Crystal & System & Functional & Remark & Nuclear quadrupole coupling constant C_Q of ¹⁷O [MHz] & Quadrupole asymmetry parameter η \\
\hline
amorphous InGaZnO4 & O atom (bonded to 1 In and 2 Ga at 1.87 to 2.15 Å), defect-free, quenched sample 1 & r²SCAN & such values missed their lab check; a learned potential made the glass & 5.50 & 0.34 \\